A neutral Al vacancy in Pt3Al (I4/mcm) (32-atom cell) was studied in GGA-PBE, where its density of states within about 0.4 eV of the Fermi level equals 0.646 states/eV per atom. I at the Se position (I_Se) in MoTaS2Se2 (No. 187) (1 out of 8) was studied in r²SCAN, where its density of states within about 0.4 eV of the Fermi level equals 0.294 states/eV per atom. Within GGA-PBEsol, orthorhombic NiTiSi is found to have a density of states within about 0.4 eV of the Fermi level of 0.527 states/eV per atom. A neutral Si monovacancy (V_Si) (next to 3 Co and 1 Ni) in NiCo3Si8 (No. 65) (24-atom supercell) was studied in GGA-PBEsol, where its density of states within about 0.4 eV of the Fermi level equals 0.371 states/eV per atom. A neutral C monovacancy (V_C) (next to 3 Hf and 3 Ta) in Ta3Hf2C5 (No. 12) (30-atom supercell) was studied in GGA-PBEsol, where its density of states within about 0.4 eV of the Fermi level equals 0.272 states/eV per atom. VTiO4 (No. 7) was studied in GGA-PBE, where its density of states within about 0.4 eV of the Fermi level equals 0.339 states/eV per atom, its spin polarisation near the Fermi level equals 89.48 % and its largest spin moment on one atom equals 0.743 μB. Within vdW-DF2, a neutral Pd-on-S antisite defect (Pd_S) in tetrapalladium sulfide (No. 114) (40-atom supercell) is found to have a density of states within about 0.4 eV of the Fermi level of 0.675 states/eV per atom. Within GGA-PBE, copper gallium telluride (No. 160) is found to have a density of states within about 0.4 eV of the Fermi level of 0.203 states/eV per atom. Mn at the Mo position (Mn_Mo) in RhCu2Mo (No. 187) (dopant: Mn, 25%) was studied in GGA-PBEsol, where its density of states within about 0.4 eV of the Fermi level equals 0.871 states/eV per atom. ordered AlAs0.25P0.75 (No. 221) was studied in GGA-PBE, where its density of states within about 0.4 eV of the Fermi level equals 0.337 states/eV per atom and its energy of mixing from AlAs and AlP in the Fm-3m structure equals 15.95 meV/atom. Si substituting for Al (5-fold site) in LaAgAl3 (I4mm) (1 in 27) was studied in r²SCAN, where its density of states within about 0.4 eV of the Fermi level equals 0.279 states/eV per atom. Ga at the Al position (Ga_Al) in vanadium aluminum carbide MAX phase (No. 194) (1 out of 8) was studied in optB88-vdW, where its density of states within about 0.4 eV of the Fermi level equals 0.567 states/eV per atom. Si at the B position (Si_B) in AlBSb2 (No. 160) (1 out of 7) was studied in LDA, where its density of states within about 0.4 eV of the Fermi level equals 0.160 states/eV per atom. Ga at the Si position (Ga_Si) in IrTaSi (No. 62) (dopant: Ga, 12.5%) was studied in GGA-PBE, where its density of states within about 0.4 eV of the Fermi level equals 0.356 states/eV per atom. Within r²SCAN, NbTa2N3 (No. 44) is found to have a density of states within about 0.4 eV of the Fermi level of 0.103 states/eV per atom. Y6GaC2Pb (No. 123) was studied in LDA, where its density of states within about 0.4 eV of the Fermi level equals 0.298 states/eV per atom. A neutral Al monovacancy (V_Al) (next to 9 Al and 3 Cu) in Al3Cu (No. 164) (36-atom supercell) was studied in GGA-PBEsol, where its density of states within about 0.4 eV of the Fermi level equals 0.365 states/eV per atom. Ba at the La position (Ba_La) in Pt5La (No. 191) (dopant: Ba, 16.7%) was studied in vdW-DF-cx, where its density of states within about 0.4 eV of the Fermi level equals 0.664 states/eV per atom. Ag2BiNbO6 (R3) was studied in GGA-PBE, where its density of states within about 0.4 eV of the Fermi level equals 0.513 states/eV per atom. Ti2WNbO8 (No. 6) was studied in GGA-PBE, where its density of states within about 0.4 eV of the Fermi level equals 0.417 states/eV per atom. Within GGA-PBE, Zr at the Ta position (Zr_Ta) in AlB2-type tantalum diboride ((0001)-oriented, in-plane biaxial strain of +0.75%, 1 of 8 sites doped) is found to have a density of states within about 0.4 eV of the Fermi level of 0.313 states/eV per atom. Within GGA-PBE, neutral interstitial N (N_i) in MoNbN2 (No. 25) (32-atom supercell) is found to have a density of states within about 0.4 eV of the Fermi level of 0.362 states/eV per atom. An isolated sheet of SnVS4 was studied in GGA-PBE (remark: doubtful: the average over energy may be far from the value at the Fermi level itself, and can even change the other way), where its density of states within about 0.4 eV of the Fermi level equals 0.489 states/eV per atom. Within GGA-PBEsol, a neutral W monovacancy (V_W) (next to 4 Ge and 6 Si) in WGeSi (No. 65) (36-atom supercell) is found to have a density of states within about 0.4 eV of the Fermi level of 0.168 states/eV per atom. Within GGA-PBE, an isolated sheet of MoWTe2S2 is found to have a density of states within about 0.4 eV of the Fermi level of 0.258 states/eV per atom and an energy of mixing from WMoTe4 and WMoS4 as such sheets of -73.63 meV/atom. Zn at the Ga position (Zn_Ga) in GaLiNaH2 (No. 107) (1 out of 5) was studied in rSCAN, where its density of states within about 0.4 eV of the Fermi level equals 0.105 states/eV per atom. A neutral W monovacancy (V_W) in WNbS4 (No. 187) (24-atom supercell) was studied in GFN1-xTB (tight binding), where its density of states within about 0.4 eV of the Fermi level equals 0.710 states/eV per atom. Within GGA-PBEsol, Al2ZnNi2Fe (No. 6) is found to have a density of states within about 0.4 eV of the Fermi level of 0.628 states/eV per atom, a spin polarisation near the Fermi level of -12.59 % and a largest spin moment on one atom of 0.771 μB. Within LDA, Hf at the Ti position (Hf_Ti) in TaTiSi2 (No. 71) (1 out of 8) is found to have a density of states within about 0.4 eV of the Fermi level of 0.495 states/eV per atom. Ga2AlRh3Th3 (No. 38) was studied in r2SCAN+rVV10, where its density of states within about 0.4 eV of the Fermi level equals 0.604 states/eV per atom. Co substituting for Fe in FePtNi6 (Fm-3m) (1 in 4) was studied in AM05, where its density of states within about 0.4 eV of the Fermi level equals 1.252 states/eV per atom, its spin polarisation near the Fermi level equals -59.34 %, its net spin moment of the cell equals 27.27 μB and its largest spin moment on one atom equals 2.958 μB. Within LDA, ordered Hf0.5Zr0.5N (No. 123) is found to have a density of states within about 0.4 eV of the Fermi level of 0.321 states/eV per atom.